Within DFT-PBE, a neutral Se interstitial in Cd2SSe in P3m1 (36-atom cell) is found to have a largest host-atom relaxation distance of 1.257 Å.
Within DFT-PBE, a neutral Si-on-Ge antisite in GeSi₄ in R3̄m (calculated in a cell of 30 atoms) is found to have a mean outward relaxation of the nearest neighbours around the defect of -0.043 Å and a largest host-atom relaxation distance of 0.045 Å.